## monoclinic TiBi3SbO9 (space group P2_1, monoclinic)
r²SCAN shifted to the HSE06 gap with spin–orbit coupling results
energy at which direct absorption first reaches 1 per micrometre: 4.20 eV
calculated offset of the absorption onset above the band gap: 0.23 eV
energy at which direct absorption first reaches 10 per micrometre: 4.42 eV
direct-transition absorption coefficient α(589 nm): 0.00 per μm
limiting efficiency of a 0.5-micrometre-thick solar cell based on the direct absorption spectrum: 0.0 %